Calculated properties

r²SCAN+rVV10 predicts that the (001) surface of Pb2CdTe3 (space group Immm) (13.2 Å film) has an E_vac − E_VBM of 4.62 eV.
DFT-r2SCAN gives the neutral point defect In_i in tetragonal Ca2InBi5 (space group I4/mmm) (32-atom cell, chemical potentials of the pure elements) an energy of formation of 1.29 eV.
DFT-PBEsol gives double perovskite LiLa2ReO6 (0 1 0) (8.5 Å thick film) a surface formation energy of 1.13 J/m^2.
DFT-PBEsol predicts that tetragonal MgAc2O4 (1 0 0) (space group I4/mmm) (7.9 Å thick film) has an E_vac − E_VBM of 4.10 eV.
DFT (LDA) predicts that tetragonal AgCu3 (1 1 0) (space group P4/mmm) (5.7 Å thick film) (remark: doubtful) has an electronic DOS in a window of about ±0.2 eV centered on the Fermi energy of 0.382 states/eV per atom.
DFT-r2SCAN predicts that monoclinic AlInO3 (space group C2/m) (remark: doubtful) has a hole effective mass (harmonic mean over directions) of 3.600 m_e.
MACE-MPA-0 (machine-learned potential) gives orthorhombic LiZrCu2Au2 (space group Imm2) a ΘD (elastic) of 243.3 K.
r²SCAN+rVV10 predicts that V2ReMoS8 (space group Pmm2) has an electronic DOS in a window of about ±0.4 eV centered on the Fermi energy of 0.285 states/eV per atom.
DFT-PBEsol predicts that orthorhombic NbNi4 (0 0 1) (space group Imma) (18.3 Å thick film) has an electronic DOS in a window of about ±0.2 eV centered on the Fermi energy of 0.682 states/eV per atom.
mTASK predicts that hexagonal Ta3CN2 (space group P-6m2) has an electronic DOS in a window of about ±0.4 eV centered on the Fermi energy of 0.332 states/eV per atom.
DFT-r2SCAN gives rhombohedral V7Co6 (10-11) (space group R-3m) (8.0 Å thick film) an average nearest-neighbor distance ⟨dNN⟩ of 2.352 Å, a geometric slab thickness excluding atomic radii of 7.262 Å and a separation of the closest pair of atoms of 2.282 Å.
DFT-PBEsol gives tetragonal RuIr3 (space group P4/mmm) an electronic DOS in a window of about ±0.2 eV centered on the Fermi energy of 0.900 states/eV per atom and an average electron speed at the Fermi level of 6.414 10⁵ m/s.
r²SCAN+D3(BJ)-ATM predicts that orthorhombic InAl2P2Sb (1 0 0) (space group Imm2) (12.3 Å thick film) has a surface formation energy of 0.76 J/m^2.
MACE-MPA-0 (machine-learned potential) predicts that NiAs-type titanium monosulfide (11-20) (11.2 Å thick film) has a surface formation energy of 1.13 J/m^2.
r²SCAN+rVV10 predicts that monoclinic Ge2TeS6 (space group C2/m) has a density of 3.990 g cm⁻³, an average nearest-neighbor distance ⟨dNN⟩ of 2.432 Å, a cell length a of 15.38 Å, a lattice parameter b of 3.529 Å, a lattice parameter c of 7.369 Å and a cell angle beta (conventional cell) of 104.5 °.
DFT-HSE06 gives AgAuN2O6 (space group P2) an Ag–neighbour distance averaged over the 6 closest atoms of 2.579 Å and an Au–neighbour distance averaged over the 6 closest atoms of 2.637 Å.
HSE06+D3(BJ) gives a free-standing 2D crystal of triclinic InSb3S2Te4 (space group P1) (1 monolayer) a CBM depth below vacuum of 4.75 eV.
DFT-PBEsol gives orthorhombic KH2N (0 1 0) (space group P21212) (10.5 Å thick film) a computed band gap Eg of 1.97 eV.
DFT-PBEsol predicts that the neutral point defect v_Ba (site 2 of 2) in trigonal NaBa3Ta2O9 (space group P-3m1) (45-atom cell, chemical potentials of the pure elements) has an energy of formation of 9.08 eV.
DFT-HSE06 gives rhombohedral Ga2Al5Sb7 (space group R3m) a computed widest band gap in the vicinity of the Fermi level of 1.306 eV and a computed highest occupied to lowest unoccupied eigenvalue gap of 1.306 eV.
r²SCAN+SOC gives orthorhombic Zr2Sn (0 0 1) (space group Pnma) (18.2 Å thick film) an electronic DOS in a window of about ±0.2 eV centered on the Fermi energy of 0.859 states/eV per atom.
DFT-r2SCAN gives the (100) surface of USiS (space group P4/nmm) (7.4 Å film) a work function Φ of 3.93 eV.
v2-sregTM gives tetragonal SrPtZn (space group P4/nmm) an electronic DOS in a window of about ±0.4 eV centered on the Fermi energy of 0.380 states/eV per atom.
DFT-PBEsol gives orthorhombic Mn2Fe2PtNi (space group Amm2) (remark: doubtful) an electronic DOS in a window of about ±0.4 eV centered on the Fermi energy of 1.149 states/eV per atom, a near-EF spin polarization of -9.30 % and a largest local spin magnetic moment μ_spin of 2.246 μB.
PBEsol+D3 gives the (11-20) surface of Sr2AsI (space group R-3m) (4.6 Å film) a CBM depth below vacuum of 1.65 eV.
rVV10 gives a neutral Se vacancy (site 3 of 5) in Ga8Te3Se5 (space group Cm) (32-atom cell, from the pure elements) an energy of formation of 2.76 eV.
vdW-DF3-opt1 gives a thin (11-20)-oriented layer of AuBi2As (approximately 10 Å thick, indexed in the unit cell of the ordered structure) (remark: doubtful) an electronic DOS in a window of about ±0.2 eV centered on the Fermi energy of 0.441 states/eV per atom.
DFT-r2SCAN predicts that a thin (11-20)-oriented layer of CdInSbSe (approximately 9 Å thick, indexed in the unit cell of the ordered structure) has a CBM depth below vacuum of 3.82 eV.
DFT-PBEsol predicts that the point defect Mn_Ni in tetragonal nickel disilicide (NiSi2) (space group I4/mmm) (doped at 1 in 8, biaxially strained by -0.75% in the (001) plane) has a cell length a of 3.783 Å, a lattice parameter c of 5.399 Å, a doped-site bond distance d_avg, averaged over the 8 nearest neighbours of 2.284 Å and a lattice volume change on a per-atom basis of -0.880 %.
EV93 gives the (11-20) surface of SrZnO2 (space group R-3m) (5.7 Å film) a CBM depth below vacuum of 1.88 eV.
BEEF-vdW gives the (110) surface of Mn2CoAl (space group P4mm) (6.0 Å film) a net magnetization of 1.97 μ_B/atom.
DFT-r2SCAN predicts that tetragonal MgZr3Co2 (1 1 0) (space group P4/mmm) (6.5 Å thick film) has a near-EF spin polarization of 0.02 % and a largest local spin magnetic moment μ_spin of 1.113 μB.